Computed values

Formula	Space group	Case	Theory	Remark	Result
AlRuMo	I4mm	-	HSE12s	-	density of states within about 0.4 eV of the Fermi level 0.400 states/eV per atom
CuAu6Pd	P4/mmm	-	r²SCAN+SOC	-	density of states within about 0.4 eV of the Fermi level 0.311 states/eV per atom
A15 RhCr3	-	-	r²SCAN+SOC	-	density of states within about 0.4 eV of the Fermi level 1.377 states/eV per atom
Al2Cu9Sr3	C2/m	Zn substituting for Cu (4-fold site), 1 out of 18	DFT-r2SCAN	-	density of states within about 0.4 eV of the Fermi level 0.428 states/eV per atom
Ir4YSr	F-43m	Na substituting for Sr, 1 out of 4	r²SCAN+D3(BJ)-ATM	-	density of states within about 0.4 eV of the Fermi level 0.624 states/eV per atom
GaB4P4Sb	Imm2	-	r²SCAN+SOC	-	density of states within about 0.4 eV of the Fermi level 0.030 states/eV per atom
Cu2C3S3	P-1	-	N12	-	density of states within about 0.4 eV of the Fermi level 0.251 states/eV per atom
Zn4Zr5Sc	P4/mmm	-	r²SCAN+D3(BJ)	-	density of states within about 0.4 eV of the Fermi level 0.720 states/eV per atom
MoHfSi4	P4/mmm	neutral Mo vacancy, 24-atom supercell	DFT-PBEsol	-	density of states within about 0.4 eV of the Fermi level 0.390 states/eV per atom
TaNiP	Pnma	-	r²SCAN+SOC	-	density of states within about 0.4 eV of the Fermi level 0.299 states/eV per atom
SrPtCu4	P-6m2	-	DFT (LDA)	-	density of states within about 0.4 eV of the Fermi level 0.283 states/eV per atom
B2 MnNi	Pm-3m	In substituting for Ni, 1 out of 16	r²SCAN+rVV10	-	density of states within about 0.4 eV of the Fermi level 0.489 states/eV per atom; spin polarisation near the Fermi level -36.31 %; largest spin moment on one atom 3.903 μB
Pt6IrFe	C2/m	Al substituting for Fe, 1 out of 4	HISS	-	density of states within about 0.4 eV of the Fermi level 0.402 states/eV per atom; spin polarisation near the Fermi level -3.69 %; net spin moment of the cell 17.02 μB; largest spin moment on one atom 3.904 μB
Cu2HgSiSeTe3	Cm	-	DFT-PBEsol	-	density of states within about 0.4 eV of the Fermi level 0.107 states/eV per atom
Zn2V6N	P4/mmm	-	DFT-r2SCAN	-	density of states within about 0.4 eV of the Fermi level 0.826 states/eV per atom
Fe7Mn	I4/mmm	-	MVS	doubtful: the result may owe much to the strain of another method's geometry	density of states within about 0.4 eV of the Fermi level 0.714 states/eV per atom; spin polarisation near the Fermi level -65.30 %; largest spin moment on one atom 3.377 μB
Zr2Si	I4/mcm	Na substituting for Si, doped with 25% sodium	MS-PBEl	-	density of states within about 0.4 eV of the Fermi level 0.715 states/eV per atom
WTa6	C2/m	-	TM	-	density of states within about 0.4 eV of the Fermi level 1.160 states/eV per atom
Au5Cr	Cmmm	Fe substituting for Cr, 1 out of 4	r²SCAN+rVV10	-	density of states within about 0.4 eV of the Fermi level 0.389 states/eV per atom; net spin moment of the cell 0.952 μB; largest spin moment on one atom 3.911 μB
Sr2MgAu3Al4	C222	Pb substituting for Al (site 1 of 3), 1 in 12	DFT-r2SCAN	-	density of states within about 0.4 eV of the Fermi level 0.446 states/eV per atom
PdCa6Sb2	P-62m	As substituting for Sb, 1 out of 6	rMS-RPBEl	-	density of states within about 0.4 eV of the Fermi level 0.561 states/eV per atom
In3MoZr4	P4/mmm	Ta substituting for Zr (13-fold site), 1 out of 16	DFT-PBEsol	-	density of states within about 0.4 eV of the Fermi level 0.640 states/eV per atom
Zn3Pd2Ce	P6/mmm	Ni substituting for Zn, 1 out of 18	DFT (LDA)	-	density of states within about 0.4 eV of the Fermi level 1.985 states/eV per atom; spin polarisation near the Fermi level 11.61 %; net spin moment of the cell 1.293 μB; largest spin moment on one atom 0.503 μB
In2CuNiPd	P3m1	neutral Ni vacancy, 30-atom supercell	DFT-PBEsol	-	density of states within about 0.4 eV of the Fermi level 0.485 states/eV per atom
D019 Ir3Mo	-	-	HISS	-	density of states within about 0.4 eV of the Fermi level 0.444 states/eV per atom
YLaS2	R-3m	-	MS0	-	density of states within about 0.4 eV of the Fermi level 0.462 states/eV per atom
Ti3MoRh2	P-3m1	Ag substituting for Rh (next to 8 Ti), 1 in 12	DFT-r2SCAN	-	density of states within about 0.4 eV of the Fermi level 0.549 states/eV per atom
NiGaSn	F-43m	neutral O interstitial, 24-atom cell	r²SCAN+rVV10	-	density of states within about 0.4 eV of the Fermi level 0.385 states/eV per atom
Al4NiPtRu2	P4mm	-	DFT-r2SCAN	-	density of states within about 0.4 eV of the Fermi level 0.398 states/eV per atom
Hf2Zr4Nb2CN7	C2/m	middle pair	DFT-HSE06	-	density of states within about 0.4 eV of the Fermi level 0.298 states/eV per atom
CuZnAs	F-43m	Cd substituting for Zn, 1 in 8	DFT-r2SCAN	-	density of states within about 0.4 eV of the Fermi level 0.222 states/eV per atom
AlCu2Ag2	P3m1	-	DFT-PBEsol	-	density of states within about 0.4 eV of the Fermi level 0.293 states/eV per atom; shear modulus (Hill average) 47.37 GPa; Young's modulus (Hill average) 126.4 GPa; elastic constant C11 188.5 GPa; elastic constant C12 105.2 GPa; elastic constant C13 85.37 GPa